Relaxed structures from a DFT study of interstitial H near the interface of Al2O3 on cation-terminated In0.5Ga0.5As(001)

They can include metastable forms and reference structures, such as a clean host or a free molecule. Learned potentials proposed many of the starting structures, and made any amorphous part.

A periodic cell (Al58As48Ga28H3In28O98, charge +1), relaxed in r2SCAN:
263
Lattice="11.849 0 0 0 11.7451 0 0.4268 0.5867 31.418" pbc="T T T"
In 6.54 5.547 0.009
O 7.955 10.553 0.047
In 0.449 0.031 0.078
Ga 9.132 3.079 0.137
Ga 2.676 3.223 0.275
In 11.402 6.614 0.338
In 6.182 11.712 0.415
Ga 2.952 9.106 0.824
Ga 9.006 9.255 0.862
As 4.4 4.678 1.515
As 7.657 1.747 1.645
As 10.282 4.667 1.687
As 7.559 7.426 1.721
As 1.679 1.598 1.845
As 1.582 7.43 1.826
As 10.572 10.734 1.922
As 4.46 10.571 1.974
In 0.083 3.179 3.149
In 5.95 3.216 3.083
Ga 9.037 0.333 3.244
Ga 3.136 6.043 3.195
Ga 8.898 6.036 3.251
In 6.03 8.919 3.282
In 0.128 9.072 3.342
Ga 3.04 0.295 3.388
As 1.721 4.607 4.642
As 7.657 10.505 4.628
As 4.485 1.755 4.716
As 10.326 1.812 4.724
As 7.536 4.595 4.694
As 10.319 7.537 4.675
As 4.361 7.561 4.731
As 1.722 10.518 4.804
In 6.065 0.219 6.143
In 0.123 6.102 6.127
Ga 8.989 9.05 6.137
In 11.919 0.289 6.17
Ga 3.071 3.189 6.163
Ga 8.945 3.209 6.194
In 6.002 6.111 6.177
Ga 3.061 9.055 6.239
As 1.695 1.742 7.632
As 7.614 1.713 7.649
As 4.407 4.655 7.646
As 10.346 4.67 7.622
As 1.676 7.583 7.648
As 7.607 7.613 7.617
As 4.446 10.541 7.646
As 10.331 10.529 7.614
Ga 3.062 0.272 9.091
Ga 8.988 0.251 9.102
In 6.02 3.201 9.112
In 11.937 3.203 9.109
Ga 3.053 6.128 9.099
Ga 8.992 6.156 9.074
In 6.022 9.069 9.123
In 11.922 9.073 9.099
As 1.669 10.562 10.546
As 4.413 1.745 10.57
As 10.351 1.719 10.577
As 1.668 4.707 10.567
As 7.629 4.704 10.552
As 4.423 7.577 10.572
As 10.343 7.594 10.578
As 7.623 10.542 10.577
In 6.06 0.317 12.03
Ga 3.039 3.241 11.995
Ga 9.001 3.241 12.005
Ga 3.016 9.058 11.967
Ga 8.971 9.056 12.03
In 11.949 0.269 12.077
In 6.054 6.156 12.074
In 11.949 6.162 12.086
As 4.398 10.532 13.36
As 1.664 1.843 13.488
As 7.64 1.833 13.491
As 4.412 4.678 13.485
As 10.372 4.656 13.542
As 1.67 7.676 13.549
As 10.316 10.509 13.5
As 7.655 7.612 13.577
Ga 3.078 0.3 14.753
Ga 9.007 0.326 14.894
Ga 3.053 6.151 14.925
In 6 9.181 14.894
In 5.975 3.222 14.995
Ga 9.024 6.085 15.041
In 11.955 3.256 15.111
In 11.819 9.036 15.064
As 1.599 10.755 16.226
As 4.495 1.518 16.335
As 7.476 10.807 16.316
As 4.489 7.615 16.364
As 10.388 1.622 16.503
As 7.66 4.567 16.505
As 1.764 4.775 16.502
As 10.373 7.479 16.665
Ga 2.896 9.103 17.41
Ga 8.78 9.162 17.506
Ga 3.072 2.974 17.621
In 6.44 6.504 17.711
Ga 8.9 2.864 17.997
In 0.438 0.559 18.057
O 1.519 8.068 18.178
In 6.105 0.471 18.266
In 0.435 6.267 18.297
O 7.385 8.214 18.387
O 1.637 2.199 18.607
O 7.911 1.505 18.922
O 4.349 3.406 18.931
H 9.63 3.76 19.033
O 2.823 10.109 19.083
O 8.781 10.198 19.162
O 3.466 6.149 19.43
O 4.377 0.78 19.609
Al 1.335 9.102 19.573
Al 4.622 4.922 19.73
O 6.154 5.852 19.717
Al 7.242 9.364 19.74
O 5.748 10.3 19.683
O 0.702 4.724 19.765
O 11.474 9.405 19.84
O 11.697 11.83 20.013
Al 1.188 3.069 20.077
Al 4.074 10.863 20.126
Al 10.218 10.717 20.151
O 11.726 7.036 20.468
Al 4.439 2.347 20.562
Al 8.028 1.565 20.74
O 6.339 2.388 20.788
O 11.497 2.599 20.816
Al 3.103 6.948 20.88
O 2.244 8.441 20.943
O 2.647 3.06 21.091
O 9.605 0.537 21.152
Al 6.323 6.788 21.216
O 7.312 8.27 21.179
Al 0.426 5.614 21.264
O 4.786 4.187 21.368
Al 11.011 8.406 21.363
O 8.629 3.147 21.537
O 9.632 9.677 21.531
Al 11.454 0.965 21.664
Al 6.747 3.81 21.808
O 4.681 7.255 21.774
O 3.238 10.731 21.794
O 2.131 5.792 21.854
Al 10.355 3.393 21.963
O 7.331 12.06 21.956
O 4.412 1.347 22.162
O 10.974 5.004 22.321
O 7.001 5.544 22.28
O 1.301 0.983 22.372
Al 3.117 4.318 22.382
O 9.934 7.441 22.549
Al 8.531 8.556 22.532
O 0.337 9.162 22.504
Al 2.14 9.403 22.452
Al 2.97 0.506 22.739
Al 8.962 11.465 22.742
Al 6.055 1.226 22.775
O 11.089 2.333 23.217
O 10.815 11.541 23.249
O 6.556 2.888 23.301
Al 4.195 7.093 23.492
H 8.337 1.937 23.554
O 1.779 3.776 23.636
O 4.111 5.308 23.562
O 2.942 8.293 23.606
O 8.372 9.999 23.644
Al 10.307 6.125 23.718
Al 1.156 2.089 23.804
O 8.841 1.186 23.888
O 7.565 7.624 23.906
Al 11.794 10.238 23.864
Al 7.349 5.852 24.014
O 1.739 10.411 24.09
O 8.913 4.97 24.227
O 2.871 1.298 24.344
O 12.001 6.268 24.432
O 5.952 0.875 24.527
Al 10.436 1.446 24.759
Al 1.36 5.023 24.851
Al 6.273 2.833 25.045
O 4.988 7.21 25.049
Al 7.792 9.055 25.014
O 6.356 4.809 25.067
Al 2.433 9.134 25.109
O 0.351 1.352 25.194
O 11.072 9.406 25.232
Al 4.625 5.431 25.321
O 9.794 7.104 25.298
O 6.19 9.71 25.429
O 2.813 5.631 25.612
Al 8.853 3.95 25.708
Al 11.579 7.629 25.658
O 10.382 3.13 25.77
Al 6.075 11.435 25.813
Al 3.702 1.384 25.898
O 7.749 2.62 26.012
O 4.751 2.897 25.998
O 1.367 8.186 26.137
O 9.754 12.087 26.141
O 1.037 4.212 26.41
O 3.593 9.194 26.369
Al 5.248 8.485 26.464
O 8.635 9.433 26.542
Al 10.306 10.354 26.634
O 4.594 11.809 26.647
Al 0.783 0.947 26.825
Al 9.539 6.563 26.963
O 6.721 7.37 27.001
O 12.108 11.076 27.047
O 2.42 1.447 27.138
O 4.614 5.296 27.133
O 11.289 6.597 27.127
Al 8.513 1.207 27.233
Al 11.461 3.528 27.155
O 8.913 4.936 27.184
O 6.983 12.056 27.208
Al 2.601 5.014 27.282
Al 2.555 8.119 27.568
Al 4.953 3.603 27.771
O 11.598 1.933 27.882
Al 7.714 8.656 27.94
Al 5.843 6.207 28.073
O 4.291 7.633 28.066
O 1.968 6.448 28.169
O 10.78 9.386 28.201
O 6.041 9.485 28.152
O 3.175 3.695 28.295
O 8.985 2.568 28.43
O 6.475 4.493 28.416
O 8.947 7.335 28.383
Al 5.424 12.087 28.357
O 4.981 2.056 28.558
Al 12.139 6.138 28.561
Al 12.155 10.363 28.64
Al 8.194 4.121 28.682
O 11.771 4.408 28.734
O 1.888 9.46 28.725
O 9.241 11.943 28.718
Al 3.113 1.877 28.805
Al 10.526 1.34 29.208
O 3.72 11.848 29.158
Al 5.201 8.48 29.336
O 8.375 9.364 29.449
Al 9.994 8.37 29.454
O 6.132 7.002 29.701
Al 3.001 10.417 29.738
Al 8.115 11.049 29.72
O 11.704 11.696 29.744
O 11.373 7.081 29.756
O 6.501 11.793 29.797
O 1.724 2.035 29.938
Al 0.64 3.435 30.077
O 8.419 4.665 30.397
O 4.181 9.286 30.481
O 10.887 2.587 30.582
H 4.145 3.145 30.736
O 1.513 4.563 31.081
O 10.46 8.813 31.149
O 2.161 10.718 31.246

A periodic cell (Al58As48Ga28H3In28O98, net moment 1 μB), relaxed in r2SCAN:
263
Lattice="11.849 0 0 0 11.7451 0 0.4268 0.5867 31.418" pbc="T T T"
In 6.588 5.62 -0.001
In 0.448 0.13 0.075
Ga 9.138 3.16 0.096
O 7.991 10.67 0.097
Ga 2.754 3.306 0.281
In 11.427 6.674 0.299
In 6.206 0.075 0.48
Ga 2.92 9.197 0.874
Ga 9.019 9.323 0.871
As 4.442 4.765 1.516
As 7.698 1.843 1.668
As 10.291 4.738 1.66
As 7.567 7.499 1.728
As 1.718 1.667 1.828
As 1.572 7.486 1.839
As 10.593 10.798 1.927
As 4.467 10.64 1.998
In 0.093 3.234 3.116
In 5.964 3.287 3.087
Ga 9.053 0.389 3.244
Ga 3.135 6.088 3.188
Ga 8.912 6.102 3.239
In 6.032 8.97 3.291
In 0.121 9.123 3.35
Ga 3.045 0.352 3.396
As 1.726 4.645 4.632
As 7.667 10.554 4.623
As 4.497 1.808 4.712
As 10.352 1.861 4.716
As 7.56 4.65 4.692
As 4.366 7.596 4.729
As 10.325 7.579 4.68
As 1.732 10.558 4.804
In 6.065 0.252 6.132
In 0.126 6.127 6.116
Ga 8.985 9.083 6.13
In 11.924 0.322 6.167
Ga 3.073 3.222 6.154
Ga 8.959 3.244 6.185
In 6.007 6.144 6.175
Ga 3.066 9.084 6.236
As 7.622 1.737 7.632
As 1.706 1.766 7.624
As 4.416 4.673 7.637
As 10.36 4.693 7.617
As 1.678 7.601 7.638
As 7.613 7.639 7.611
As 10.339 10.548 7.602
As 4.458 10.561 7.636
Ga 3.064 0.28 9.076
Ga 8.987 0.261 9.084
In 6.024 3.208 9.105
In 11.937 3.209 9.101
Ga 3.05 6.134 9.085
Ga 8.994 6.166 9.06
In 6.018 9.077 9.117
In 11.917 9.079 9.091
As 7.642 4.705 10.535
As 1.675 10.56 10.525
As 4.42 1.737 10.56
As 10.351 1.716 10.558
As 1.674 4.703 10.559
As 4.421 7.57 10.554
As 10.344 7.592 10.573
As 7.629 10.542 10.564
Ga 3.002 9.035 11.945
In 11.938 0.247 12.048
In 6.059 0.299 12.023
Ga 3.042 3.225 11.986
Ga 8.997 3.227 11.989
In 6.052 6.141 12.047
Ga 8.965 9.046 12.026
In 11.942 6.141 12.08
As 4.397 10.494 13.335
As 1.654 1.811 13.46
As 7.641 1.814 13.48
As 4.432 4.648 13.468
As 10.365 4.626 13.534
As 1.669 7.647 13.54
As 10.323 10.491 13.489
As 7.642 7.586 13.56
Ga 3.075 12.008 14.717
Ga 8.996 0.289 14.878
Ga 3.052 6.103 14.9
In 5.979 9.137 14.887
In 5.967 3.176 14.993
Ga 9.02 6.065 15.033
In 11.948 3.209 15.093
In 11.791 8.976 15.052
As 1.622 10.675 16.185
As 4.495 1.453 16.317
As 7.458 10.77 16.296
As 4.479 7.548 16.361
As 10.378 1.581 16.501
As 7.659 4.516 16.508
As 1.798 4.686 16.477
As 10.365 7.42 16.663
Ga 2.879 9.021 17.416
Ga 8.725 9.075 17.427
Ga 3.077 2.886 17.601
In 6.395 6.401 17.74
In 0.471 0.483 17.972
Ga 8.904 2.837 18.012
O 1.505 7.97 18.163
In 6.109 0.426 18.263
In 0.449 6.128 18.265
O 7.341 8.127 18.342
O 1.65 2.105 18.608
O 7.896 1.522 18.962
O 4.312 3.305 18.965
H 9.666 3.73 19.041
O 2.798 9.995 19.102
O 8.744 10.088 19.099
O 3.361 6.046 19.517
O 4.347 0.674 19.619
Al 1.329 8.953 19.589
Al 4.55 4.84 19.742
Al 7.2 9.245 19.704
O 0.803 4.602 19.827
O 6.049 5.819 19.771
O 11.448 9.284 19.826
O 5.718 10.186 19.754
O 11.748 11.696 19.928
Al 10.214 10.62 20.003
Al 1.216 2.931 20.097
Al 4.044 10.76 20.149
Al 4.428 2.196 20.589
O 11.841 6.982 20.558
Al 8.071 1.528 20.778
O 6.334 2.249 20.896
O 11.531 2.458 20.858
O 9.618 0.421 20.976
Al 3.116 6.851 20.991
O 2.248 8.34 20.984
O 2.639 2.847 21.171
O 7.24 8.17 21.171
Al 0.531 5.528 21.269
Al 6.197 6.712 21.322
O 4.728 4.06 21.356
Al 11.027 8.355 21.361
O 9.559 9.632 21.453
Al 11.46 0.779 21.562
O 8.677 3.032 21.636
O 3.175 10.641 21.808
Al 6.501 3.747 21.899
Al 10.399 3.296 21.954
O 2.187 5.684 22.029
O 4.573 6.98 21.99
O 7.524 12.065 22.13
O 4.441 1.13 22.203
O 11.034 4.92 22.256
O 6.958 5.441 22.313
O 1.23 0.874 22.438
Al 3.08 4.08 22.458
O 9.907 7.405 22.472
Al 8.459 8.47 22.51
O 12.153 9.161 22.525
Al 2.131 9.3 22.485
Al 9.071 11.137 22.496
Al 6.1 1.139 22.809
Al 2.925 12.153 22.788
O 10.77 11.499 23.061
O 10.985 2.341 23.321
H 8.561 2.677 23.434
O 6.28 2.837 23.359
Al 10.363 6.05 23.496
O 1.607 3.754 23.632
O 2.854 8.137 23.648
O 4.163 4.798 23.684
O 8.52 9.893 23.657
Al 1.043 2.055 23.812
Al 3.778 6.607 23.756
O 7.583 7.62 23.855
Al 11.792 10.305 23.862
Al 7.42 5.894 23.981
O 1.765 10.359 24.115
O 2.839 1.317 24.343
O 9.049 5.204 24.274
O 8.581 2.478 24.39
O 11.807 6.394 24.465
O 6.255 0.726 24.576
Al 1.217 5.117 24.774
O 5.201 6.803 24.807
Al 10.314 1.862 24.979
Al 6.602 2.482 25.076
O 6.798 4.673 25.127
Al 8.167 8.907 25.117
Al 2.386 9.013 25.122
Al 5.024 4.918 25.23
O 12.099 1.482 25.267
O 2.678 5.937 25.289
O 11 9.6 25.257
O 6.348 9.569 25.354
O 9.488 7.583 25.576
Al 8.642 4.029 25.697
Al 11.4 7.811 25.752
Al 3.743 1.402 25.875
O 4.892 2.961 25.864
O 10.335 3.426 25.942
Al 5.379 8.204 25.924
Al 6.168 11.264 25.871
O 9.63 0.578 26.115
O 1.24 8.332 26.242
O 3.714 8.796 26.237
O 1.102 4.315 26.358
O 7.61 2.705 26.546
O 4.607 11.752 26.525
O 8.563 9.726 26.688
Al 10.234 10.571 26.714
Al 0.773 1.069 26.863
O 4.594 5.335 26.935
O 2.448 1.473 27.104
Al 2.661 5.117 27.067
Al 9.389 6.632 27.066
O 11.158 6.559 27.074
O 6.582 7.489 27.068
O 12.021 11.229 27.081
Al 11.524 3.698 27.201
O 8.719 5.037 27.225
O 6.973 11.999 27.28
Al 8.431 1.293 27.395
Al 2.604 8.12 27.619
Al 4.975 3.635 27.734
O 11.617 2.082 27.908
O 1.945 6.467 28.012
Al 7.623 8.845 28.045
O 3.2 3.769 28.15
Al 5.65 6.339 28.161
O 10.803 9.453 28.196
O 4.97 2.041 28.417
O 4.188 7.559 28.394
O 6.026 9.724 28.43
Al 5.453 12.025 28.388
O 6.317 4.614 28.513
Al 12.131 6.235 28.485
O 8.864 7.473 28.459
Al 12.168 10.444 28.637
O 8.992 2.621 28.669
Al 8.073 4.155 28.681
O 1.934 9.555 28.686
O 9.3 11.988 28.701
Al 3.143 1.934 28.755
O 11.829 4.521 28.765
Al 10.525 1.481 29.227
O 3.743 11.883 29.15
Al 5.186 8.572 29.441
Al 9.987 8.484 29.463
O 8.418 9.503 29.525
O 6.212 7.144 29.744
O 11.434 7.212 29.696
O 11.725 11.796 29.741
Al 3.005 10.48 29.777
Al 8.137 11.178 29.771
O 1.779 2.127 29.902
O 6.572 12.028 29.853
Al 0.711 3.532 30.089
O 8.382 4.74 30.394
O 10.966 2.683 30.622
O 4.154 9.372 30.582
H 4.183 3.225 30.694
O 1.587 4.646 31.101
O 10.475 8.865 31.167
O 2.134 10.796 31.262

A periodic cell (Al58As48Ga28H3In28O98, charge -1), relaxed in r2SCAN:
263
Lattice="11.849 0 0 0 11.7451 0 0.4268 0.5867 31.418" pbc="T T T"
In 0.42 0.119 0.027
O 7.611 10.395 0.04
Ga 9.101 3.094 0.116
In 6.543 5.524 0.052
Ga 2.614 3.304 0.238
In 11.578 6.437 0.294
In 6.116 0.085 0.386
Ga 8.896 9.171 0.606
Ga 2.932 9.24 0.866
As 4.362 4.705 1.528
As 7.636 1.784 1.657
As 10.259 4.666 1.688
As 7.533 7.412 1.718
As 10.433 10.726 1.747
As 1.652 1.651 1.814
As 1.603 7.492 1.825
As 4.444 10.683 2.026
In 5.91 3.239 3.088
Ga 9.016 0.323 3.19
In 0.043 3.187 3.15
Ga 3.126 6.096 3.197
Ga 8.886 6.063 3.239
In 6.016 8.954 3.235
In 11.866 9.126 3.219
Ga 2.987 0.35 3.401
As 1.691 4.637 4.631
As 7.632 10.523 4.619
As 4.44 1.792 4.739
As 10.293 1.795 4.713
As 7.516 4.615 4.691
As 4.358 7.602 4.73
As 10.297 7.572 4.659
As 1.637 10.527 4.752
In 6.026 0.226 6.13
In 0.088 6.123 6.109
Ga 8.954 9.065 6.13
In 11.88 0.288 6.173
Ga 3.028 3.225 6.172
Ga 8.912 3.205 6.178
In 5.979 6.131 6.176
Ga 3.001 9.077 6.2
As 7.575 1.716 7.647
As 1.655 1.752 7.636
As 10.313 4.677 7.611
As 1.639 7.595 7.641
As 7.578 7.625 7.63
As 4.393 10.549 7.63
As 10.292 10.534 7.629
As 4.377 4.677 7.656
Ga 3.023 0.276 9.094
Ga 8.941 0.253 9.112
In 5.982 3.202 9.116
In 11.889 3.205 9.115
Ga 3.011 6.141 9.105
Ga 8.96 6.152 9.081
In 5.967 9.077 9.122
In 11.876 9.062 9.107
As 1.633 10.547 10.547
As 4.379 1.742 10.581
As 10.305 1.717 10.593
As 1.623 4.71 10.576
As 7.598 4.696 10.562
As 4.382 7.574 10.587
As 10.301 7.586 10.603
As 7.571 10.544 10.588
Ga 2.999 3.241 12.005
Ga 8.955 3.232 12.042
Ga 2.97 9.047 11.991
In 11.897 0.235 12.077
In 6.021 0.318 12.065
In 6.025 6.15 12.086
In 11.902 6.144 12.123
Ga 8.907 9.045 12.053
As 4.37 10.504 13.376
As 1.623 1.808 13.466
As 7.598 1.827 13.541
As 4.395 4.662 13.495
As 10.259 10.493 13.515
As 10.311 4.652 13.588
As 7.594 7.608 13.613
As 1.622 7.663 13.585
Ga 3.036 12.016 14.749
Ga 3.07 6.163 14.941
Ga 8.963 0.301 14.951
In 5.939 9.164 14.972
In 5.936 3.222 15.067
In 11.886 3.169 15.098
Ga 8.942 6.074 15.109
In 11.72 8.992 15.104
As 1.535 10.723 16.194
As 4.486 1.433 16.337
As 1.819 4.628 16.398
As 7.452 10.763 16.374
As 4.421 7.622 16.461
As 10.346 1.586 16.552
As 7.551 4.631 16.603
As 10.276 7.459 16.741
Ga 2.747 9.081 17.48
Ga 3.101 2.873 17.652
Ga 8.663 9.152 17.728
In 6.399 6.631 17.907
Ga 8.834 2.872 18.017
In 0.445 0.464 18.086
In 0.464 6.078 18.076
O 1.434 7.913 18.163
In 6.03 0.35 18.344
O 1.595 2.175 18.587
O 7.313 8.299 18.654
O 7.845 1.542 18.941
O 4.388 3.316 18.937
H 9.635 3.766 19.007
O 2.481 10.061 19.103
O 8.698 10.288 19.242
O 5.378 10.096 19.391
O 3.466 6.006 19.501
O 4.242 0.708 19.597
O 0.69 4.735 19.728
Al 1.171 8.736 19.692
Al 4.672 4.825 19.776
O 6.158 5.824 19.843
O 11.388 9.4 19.889
Al 1.153 3.057 20.049
Al 3.837 10.767 20.038
O 11.575 11.865 20
Al 7.023 9.681 20.067
Al 10.15 10.731 20.182
Al 4.39 2.235 20.601
O 11.96 7.179 20.559
Al 8.011 1.494 20.765
O 11.474 2.592 20.803
O 6.292 2.147 20.93
O 2.404 8.32 20.929
Al 3.193 6.796 20.991
O 2.624 2.994 21.051
Al 0.487 5.635 21.226
O 6.908 11.227 21.15
O 9.495 0.514 21.25
O 7.163 8.326 21.334
O 4.823 4.001 21.36
Al 6.262 6.757 21.393
Al 11.019 8.461 21.449
O 8.563 3.169 21.521
O 9.64 9.737 21.619
Al 11.499 0.957 21.664
O 3.194 10.639 21.769
Al 10.31 3.371 21.939
Al 6.707 3.708 21.923
O 2.155 5.671 21.947
O 4.611 6.89 22.006
O 4.381 1.152 22.172
O 10.972 5.008 22.198
Al 6.064 0.596 22.28
O 1.339 1.026 22.349
Al 3.077 4.124 22.404
O 6.94 5.484 22.431
H 7.561 1.22 22.49
O 9.901 7.466 22.465
Al 2.282 9.221 22.453
Al 8.481 8.612 22.583
O 0.459 9.071 22.567
Al 2.92 12.113 22.814
Al 9.341 11.318 22.868
O 11.118 11.457 23.023
O 11.052 2.351 23.216
O 6.436 2.973 23.535
Al 10.281 6.098 23.508
O 1.641 3.798 23.594
O 3.003 8.093 23.636
O 4.226 4.712 23.67
Al 1.11 2.109 23.788
O 8.607 10.001 23.79
Al 3.951 6.527 23.898
Al 12.011 10.251 23.874
O 9.035 0.987 23.953
O 7.731 7.729 23.951
Al 7.192 6.084 24.148
O 1.967 10.368 24.084
Al 7.454 1.67 24.246
O 6.24 12.09 24.174
O 2.829 1.343 24.332
O 8.962 5.227 24.26
O 11.802 6.417 24.409
Al 5.435 3.918 24.682
Al 1.234 5.166 24.71
O 5.463 6.954 24.665
Al 10.372 1.692 24.929
Al 2.543 8.975 25.091
O 12.15 1.471 25.22
O 2.7 5.984 25.211
Al 8.276 8.958 25.207
O 11.126 9.592 25.237
O 6.812 4.809 25.335
O 6.464 9.592 25.493
O 9.6 7.593 25.61
Al 8.559 4.109 25.658
Al 11.514 7.804 25.723
O 7.909 2.413 25.808
O 10.296 3.366 25.755
Al 6.102 11.284 25.761
Al 3.672 1.466 25.873
O 4.66 2.982 25.931
Al 5.522 8.178 25.924
O 1.358 8.362 26.207
O 3.853 8.773 26.222
O 1.081 4.372 26.288
O 9.848 12.233 26.311
O 4.596 11.835 26.469
Al 10.4 10.501 26.738
O 8.73 9.684 26.802
Al 0.754 1.082 26.85
Al 2.744 5.208 26.959
O 11.284 6.552 27.039
O 2.408 1.517 27.118
Al 11.474 3.699 27.063
O 4.539 5.536 27.073
Al 9.523 6.59 27.055
O 12.177 11.193 27.065
O 6.93 12.081 27.147
O 8.813 5.003 27.221
O 6.688 7.55 27.173
Al 8.472 1.238 27.28
Al 4.893 3.826 27.645
Al 2.735 8.18 27.636
O 11.558 2.095 27.867
O 2.061 6.53 27.981
O 3.102 3.853 28.126
Al 5.659 6.395 28.177
Al 7.889 8.732 28.15
O 11.014 9.375 28.196
Al 5.445 0.571 28.3
O 4.933 2.247 28.408
O 8.826 2.635 28.429
Al 0.419 6.192 28.423
O 6.358 4.655 28.458
O 9.06 7.364 28.517
O 4.308 7.797 28.478
Al 0.468 10.439 28.623
Al 3.104 2.079 28.719
Al 8.069 4.204 28.687
O 11.794 4.509 28.667
O 2.082 9.607 28.692
O 6.512 9.752 28.818
O 9.139 11.994 28.804
O 3.782 12.001 29.1
Al 10.467 1.389 29.165
Al 10.244 8.39 29.493
Al 5.376 8.64 29.57
O 8.782 9.442 29.615
Al 7.876 10.975 29.645
O 11.644 7.146 29.694
O 11.732 11.784 29.682
O 6.245 7.1 29.825
Al 3.139 10.568 29.759
O 6.509 12.187 29.761
O 1.74 2.169 29.903
Al 0.606 3.526 29.999
O 8.359 4.685 30.427
O 10.86 2.657 30.533
O 4.306 9.519 30.632
H 4.086 3.309 30.652
O 1.434 4.666 31.07
O 2.191 10.849 31.218
O 10.614 8.673 31.256
